Calculations on tetragonal magnesium orthotitanate with r2SCAN yield an atomic volume of 10.7 Å^3/atom.